Simulation summary

cubic Al4P3N (space group Pm-3m) was studied in PET-OMat-S (machine-learned potential) (remark: doubtful: the cell and its end members may not have kept one structure), where its energy of mixing from AlN and AlP in the Fm-3m structure equals 375.6 meV/atom. Al2PN (space group P4/mmm) was studied in RPA@r2SCAN (remark: doubtful: the cell and its end members may not have kept one structure), where its energy of mixing from AlN and AlP in the Fm-3m structure equals 630.0 meV/atom.